{"compound": "V_O–H complex near the o-Hf₀.₅Zr₀.₅O₂(100)/a-Al₂O₃ interface", "system": "0.7 Å from interface 1 on the amorphous Al₂O₃ side", "method": "r2SCAN", "remark": "one site in one model; shallow levels aren't counted; the passivant doesn't stay bonded at the defect; its depth differs with its charge", "equilibrium defect charge state for EF at the orthorhombic Hf₀.₅Zr₀.₅O₂ VBM [e]": 3, "equilibrium defect charge state for EF at the orthorhombic Hf₀.₅Zr₀.₅O₂ CBM [e]": 1}
{"compound": "Si on Hf's site near the interface of orthorhombic Hf0.5Zr0.5O2(100) on amorphous SiO2", "system": "4.5 Å into the orthorhombic Hf0.5Zr0.5O2 from interface 1, at a site bonded to 7 O", "method": "TASK", "remark": "one site in one model; shallow levels aren't counted", "equilibrium defect charge state for EF at the orthorhombic Hf₀.₅Zr₀.₅O₂ VBM [e]": 0.00, "equilibrium defect charge state for EF at the orthorhombic Hf₀.₅Zr₀.₅O₂ CBM [e]": -2}